DFT results

## RuCu4Ag4 (space group I4/mmm)
PBEsol results
remark: without LO-TO splitting
top optical phonon: 219 cm-1

## Al5GaN5As (space group P1)
PET-OMAD-S+D3(BJ) (machine-learned potential) results
remark: without LO-TO splitting
top optical phonon: 694 cm-1

## AgAu5P (space group P4/mmm)
r2SCAN results
remark: without LO-TO splitting
top optical phonon: 182 cm-1

## TiSHBr (space group R3m)
rVV10 results
remark: without LO-TO splitting
top optical phonon: 1101 cm-1

## Ti3Nb3Ir2 (space group Pmm2)
HSE06 results
remark: without LO-TO splitting
top optical phonon: 341 cm-1

## Ca2Ir4CdSi3 (space group P-4m2)
PBEsol results
remark: without LO-TO splitting
top optical phonon: 472 cm-1

## CdIrNiGa (space group F-43m)
vdW-DF-C09 results
remark: without LO-TO splitting
top optical phonon: 209 cm-1

## ordered Mg0.2Hg0.8Se0.4Te0.6 (space group I-4m2)
SG4 results
remark: without LO-TO splitting
top optical phonon: 271 cm-1

## Li2CaMgI6 (space group R3)
SevenNet-l3i5 (machine-learned potential) results
remark: without LO-TO splitting
top optical phonon: 230 cm-1

## ordered Mg0.5Zn0.5Se (space group P-6m2), [0001] axis strained uniaxially by +2%
PET-MAD-S 1.6+D3(BJ) (machine-learned potential) results
remark: without LO-TO splitting
top optical phonon: 329 cm-1

## In3Al4As6Sb (space group Imm2)
PET-MAD-S 1.6 (machine-learned potential) results
remark: without LO-TO splitting
top optical phonon: 370 cm-1

## YTiNbIr2 (space group I-4m2)
HSE06 results
remark: without LO-TO splitting
top optical phonon: 287 cm-1

## Cu3Bi3Te5Se (space group Cm)
PBEsol results
remark: without LO-TO splitting
top optical phonon: 209 cm-1

## Pd2PtCo5 (space group Cmmm)
EAM (force field) results
remark: without LO-TO splitting
top optical phonon: 268 cm-1

## MgY3Ga2 (space group P4/mmm)
PET-MAD-S 1.6 (machine-learned potential) results
remark: without LO-TO splitting
top optical phonon: 225 cm-1

## TaMo2N3 (space group R32)
HSE06 results
remark: without LO-TO splitting
top optical phonon: 570 cm-1